Calculated properties

* SrCu6In6 (space group Immm): DFT (r2SCAN) magnetic moment 0.00 μB/atom
* rhombohedral Sc2BiSe (space group R-3m, No. 166): DFT (r2SCAN) magnetic moment 0.00 μB/atom